{"formula": "ZnGe4S5", "sg": "I4/mmm", "case": "at 6 gigapascals", "xc": "WC", "mean atomic volume [Å3/atom]": 17.6}